When InLaSrO₄ (I4mm) is calculated with PW91, the average electron effective mass is 0.77 m_e.

When Hg₅CdS₆ (P1) is calculated with DFT-r2SCAN, the average electron effective mass is 0.46 m_e.

When FeAsS (P2₁/c) is calculated with DFT-PBEsol, the average electron effective mass is 2.81 m_e.

We ran SCAN on Al3Ga4As7 (R3m) and found that its average electron effective mass is 0.06 m_e.

We ran DFT-PBEsol on AlBP₂ (P3m1) (-1% biaxial strain parallel to (0001)) (remark: doubtful: the gap is so narrow that the bands may be inverted) and found that its average electron effective mass is 0.41 m_e.

We ran DFT-PBEsol on AlGaNP (Cm) (-1% biaxial strain parallel to (010)) and found that its average electron effective mass is 0.15 m_e.

When BaSrTi2O6 (Pmm2) (+0.75% uniaxial strain along [100]) is calculated with DFT-PBEsol, the average electron effective mass is 0.58 m_e.

When GeC (P3m1) is calculated with GFN1-xTB (tight binding), the average electron effective mass is 0.35 m_e.

We ran vdW-DF-cx on TaBiO₄ (Cmmm) (remark: doubtful) and found that its average electron effective mass is 0.60 m_e.

When ordered Ge₀.₂Si₀.₈C (I4̄) is calculated with MS2 (remark: doubtful), the average electron effective mass is 0.30 m_e.

When BaNaF₃ (Pm3̄m) is calculated with DFT-r2SCAN, the average electron effective mass is 0.64 m_e.

When SnPbLa₂O₆ (R3̄) is calculated with r²SCAN+rVV10, the average electron effective mass is 0.89 m_e.

We ran WC on ordered AlP₀.₈As₀.₂ (Imm2) (remark: doubtful) and found that its average electron effective mass is 0.31 m_e.

When SnSrCs₂Cl₆ (P4/mmm) is calculated with DFT-PBEsol, the average electron effective mass is 0.26 m_e.

When ordered In₁.₅Ga₀.₅S₃ (R3) (-3% biaxial strain parallel to (0001)) is calculated with PBEsol+D3(BJ), the average electron effective mass is 0.08 m_e.

We ran vdW-DF-C09 on ordered Cd₀.₈Hg₀.₂Se (Cm) and found that its average electron effective mass is 0.03 m_e.